Simulation summary

## monoclinic C8H12Cu2O8P2 (P21/c)
r2SCAN+rVV10 results
mean electron effective mass: 31.00 electron masses

## monoclinic Ga2Mn3O8 (C2/m)
r2SCAN+U results
mean electron effective mass: 4.10 electron masses

## YInTe2 (P3m1)
r2SCAN+rVV10 results
mean electron effective mass: 1.10 electron masses

## monoclinic AgS3ScSr (P21/m)
DFT-r2SCAN results
mean electron effective mass: 0.60 electron masses